First-principles data

rhombohedral Ba2C (space group R-3m, no. 166) (with the lattice vectors of Ba2N) was studied in PBE+D3(BJ), where its average v_F equals 1.811 10⁵ m/s.